Calculated properties

At the GGA-PBEsol level, ZnCaSrN₂ (Cmcm, No. 63) shows a mean distance from Sr to its 5 nearest neighbours of 2.610 Å.